Simulation summary

| Compound | System | Functional | Remark | Coverage-induced change in adsorption energy from the clean surface (positive if weaker) [eV] |
|---|---|---|---|---|
| CH2CHCH2-precovered (2.9 nm⁻²) Al/Ir-terminated IrAl(110) with AlH3(N(CH3)3) adsorbed | 1.02 nm² cell | RPBE//rev-vdW-DF2 | the same calculation in rev-vdW-DF2 missed its lab check on clean surfaces; a bond is so stretched that an adsorbate may be little more than its pieces; it may split as it lands | 1.24 |
| atomic I adsorbed on Ru(0001) precovered with 1.3 dmbd per nm² | 1.59 nm² cell, dmbd: 2,3-dimethylbutadiene | r2SCAN+rVV10//rev-vdW-DF2 | the same calculation in rev-vdW-DF2 missed its lab check on clean surfaces; the clean surface's cell may differ in width | 0.11 |